Computed values

Ba5Ga6O14 [P21/c] / HSE / theoretical minimum direct energy gap 4.75 eV
O22 Sn5 W8 [P6₃/m] / HSE / theoretical minimum direct energy gap 2.40 eV / theoretical electronic band gap E_g with SOC included 2.27 eV
Na2 O3 S1 [P-3] / r2SCAN+U+rVV10 / theoretical minimum direct energy gap 5.66 eV
Cs1 La1 Te3 Zn1 [Cmcm] / r²SCAN / theoretical minimum direct energy gap 1.97 eV; vs experimental value: band gap 2.12 eV (orthorhombic, approximate)
cubic spinel ZnGa₂O₄ / HSE / theoretical minimum direct energy gap 4.60 eV / theoretical electronic band gap E_g with SOC included 4.38 eV / density 6.17 g cm⁻³ / E_compound − E_competing phases -51 meV per atom; vs experimental value: density 6.1544 g/cm³
BaCaTi2O6 [Amm2] / HSE / theoretical minimum direct energy gap 4.15 eV / theoretical electronic band gap E_g with SOC included 3.78 eV / density 5.03 g cm⁻³ / E_compound − E_competing phases 29 meV per atom
Y4Al2O9 [P21/c] / HSE / theoretical minimum direct energy gap 6.08 eV
rock-salt SrS [Fm-3m] / HSE / theoretical minimum direct energy gap 3.99 eV; vs experimental value: smallest direct gap 4.83 eV (NaCl type, single crystal, 2 K, direct gap at X point)
F1 Nb1 O7 Ta2 [Cmmm] / HSE / theoretical minimum direct energy gap 3.86 eV
Ba4 Fe2 I5 S4 [I4/m] / HSE / theoretical minimum direct energy gap 2.53 eV
Zn2OS [I-42d] / HSE / theoretical minimum direct energy gap 2.56 eV
BaNdAl3O7 [Cmm2] / HSE (remark: 4f levels left out) / theoretical minimum direct energy gap 6.12 eV